Simulation summary

With PBEsol (partly with r2SCAN force constants) + T-matrix and Boltzmann transport, we obtain for a Pt-for-C substitution in 4H-carborundum [P6_3mc, hexagonal] (4H polytype, quasicubic carbon site, +2 charge state, defect density 1 × 10²⁰ cm⁻³, without phonon-electron scattering, orientational average) (remark: the same calculation in r2SCAN missed its lab check on dopants that give free carriers; the defect's scattering is probably a little low; from a small supercell, whose images affect the defect strongly) a lattice thermal conductivity at 200 K of 135 W/(m K), a lattice thermal conductivity at 400 K of 91.9 W/(m K) and a lattice thermal conductivity at 600 K of 71.2 W/(m K).

Calculations on a vanadium-for-In substitution in IGZO [R3m, rhombohedral] (ordered structure, charge state +2, phonon-carrier scattering neglected, defect concentration 1×10²⁰ cm⁻³, directionally averaged) with r2SCAN + T-matrix and Boltzmann transport (remark: this method missed its lab check on dopants that give free carriers; the defect's scattering is probably a little low; the change in the bonds probably reaches beyond the atoms calculated; the real, disordered material conducts heat much less well) yield a lattice thermal conductivity at 200 K of 29.3 W/(m K), a lattice thermal conductivity at 400 K of 13.9 W/(m K) and a lattice thermal conductivity at 600 K of 9.33 W/(m K).

With PBEsol (partly with r2SCAN force constants) + T-matrix and Boltzmann transport, we obtain for Al on Si's site in β-Si3N4 [P63/m] (charge -1, no free-carrier scattering, 1e20 defects/cm³, averaged over directions) (remark: the same calculation in r2SCAN missed its lab check on dopants that give free carriers; the defect's scattering is probably a little low; this method makes the pure crystal's conductivity far too high) a lattice thermal conductivity at 200 K of 211 W/(m K), a lattice thermal conductivity at 400 K of 93.2 W/(m K) and a lattice thermal conductivity at 600 K of 59.0 W/(m K).

With r2SCAN + T-matrix and Boltzmann transport, we obtain for interstitial Mo in diamond cubic Si [Fd-3m] (neutral, 1e20 defects/cm³) (remark: this method missed its lab check) a lattice thermal conductivity at 200 K of 97.1 W/(m K), a lattice thermal conductivity at 400 K of 54.9 W/(m K) and a lattice thermal conductivity at 600 K of 39.8 W/(m K).